Calculated properties

[HSE] triclinic C₁₅H₉F₅N₂O₂ (P1̄): computed band gap = 4.09 eV
[r²SCAN+rVV10] monoclinic TiSnSe₄ (C2/m): shear modulus = 17.4 GPa, Young's modulus = 44.6 GPa, Poisson ratio = 0.28, density = 5.48 g/cm³, hydrostatic bulk modulus = 26.8 GPa, universal anisotropy index = 3.3
[r²SCAN] hexagonal TiMn₂AlC₂ (P6₃/mmc): interband ε2 (3 eV) = 17, interband ε2 (5 eV) = 13
[r²SCAN+rVV10] triclinic GeHTe (P1̄): mean Bader charge (Ge) = 0.36 e, mean Bader charge (H) = -0.02 e, mean Bader charge (Te) = -0.34 e